| Formula | Symmetry | Method | Remark | Highest zone-center phonon frequency [cm-1] |
|---|---|---|---|---|
| tetragonal AsMnSrZn | P4/nmm | MACE-MPA-0 (machine-learned potential) | without LO-TO splitting | 274 |
| rhombohedral Bi<sub>2</sub>LiO<sub>6</sub>Ru | R3 | SevenNet-l3i5 (machine-learned potential) | not the ground state; without LO-TO splitting | 576 |